Zr2IrAl3 (R-3m) | r2SCAN meta-GGA | average volume per atom: 17 Å^3/atom
MnNi2 (Cmmm) | r2SCAN meta-GGA | shear modulus: 86 GPa | modulus of elasticity: 222 GPa
Li3PaSe4 (P2/c), (110) surface plane | r2SCAN meta-GGA (remark: perhaps lowered by a distortion) | surface energy per unit area: 0.4 J m-2
Ag6Al (C2/m) | r2SCAN meta-GGA | crystal density: 9.44 g cm⁻³ | E_hull (compound itself excluded from the hull): 27 meV/atom | cohesive energy Ec: 2.99 eV atom⁻¹ | total density of states (TDOS) at EF: 0.26 per eV per atom